crystal & case & theory & remark & result \\
\hline
monoclinic HfO$_2$(001) film on an amorphous SiO$_2$ substrate & Hf atom (bonded to 1 H at 2.06 Å and 7 O at 2.08 to 2.48 Å; bonded to the added H; 4.0 Å into the monoclinic HfO2 from the interface) at interstitial H (charge -1; 4.2 Å into the monoclinic HfO2 from the interface) in a stack & PBEsol ΔSCF on HSE06 geometries & atoms' shifts narrowly missed their lab check; one small model of the interface; the frozen core made Hf's shifts 21% too large in test molecules & Hf 4f core-level shift (CLS) referenced to the mean binding energy within the m-HfO$_2$ in the absence of the defect -0.23 eV; Hf 4f binding-energy shift excluding final-state screening, referenced to the average inside monoclinic HfO$_2$ without the defect -0.15 eV; final-state component of the Hf 4f CLS vs. the mean line in the interior of pristine m-HfO$_2$ -0.08 eV \\
In at the Σ19 (116)[1-10] symmetric tilt grain boundary in bcc Mo & Mo substitutional site, 1.1 Å off the boundary plane, 1 solute/0.61 nm² & DFT (r2SCAN) & this method missed its lab check & solute binding energy relative to a substitutional site in bulk Mo, negative if bound -0.55 eV \\